DFT results

crystal, theory, result
MeCp adsorbed on Al-terminated D023-ZrAl3(110), rev-vdW-DF2, shortest C–Al bond length between adsorbate and surface 2.18 Å; longest intra-adsorbate C-C bond length 1.49 Å
CH3CHCH3 adsorbed on Al/Cu-terminated η2-CuAl(001) (axes b < c < a), rev-vdW-DF2, shortest C–Al bond length between adsorbate and surface 2.03 Å; length of the C–C bond in the adsorbed state 1.53 Å
CH3CHNCH3 on the (101) face of Al/Cu-terminated θ-CuAl2, rev-vdW-DF2, shortest C–Al bond length between adsorbate and surface 2.02 Å; shortest N–Al bond length between adsorbate and surface 1.92 Å; shortest N–Cu bond length between adsorbate and surface 2.07 Å; length of the C–C bond in the adsorbed state 1.53 Å; longest intra-adsorbate C-N bond length 1.49 Å
CH2CHCC adsorbed on Al-terminated Ni2Al3(10-11), rev-vdW-DF2, shortest C–Al bond length between adsorbate and surface 1.98 Å; longest intra-adsorbate C-C bond length 1.50 Å; C–H bond length in the adsorbate 1.10 Å